Simulation summary

wurtzite GaN, manganese atom occupying a gallium lattice site adjacent to a beryllium atom occupying a gallium lattice site (MnGa–BeGa), charge -1, spin 2, about Cs symmetry, nucleus: Mn with 4 N at 1.92 to 2.04 Å, part of the defect and with the most spin by r2SCAN on HSE06 geometries (remark: not checked against measurements) → quadrupole coupling eQVzz/h of ⁵⁵Mn 71.6 MHz
c-Si, manganese at an interstitial site adjacent to gold at a substitutional site (Mn_i–Au_Si), charge 0, spin 2, about Cs symmetry, nucleus: Mn with 9 Si at 2.50 to 2.77 Å and 1 Au at 2.54 Å, part of the defect and with the most spin by HSE (remark: not checked against measurements; sensitive to the k-mesh) → quadrupole coupling eQVzz/h of ⁵⁵Mn -31.2 MHz, field-gradient asymmetry η 0.41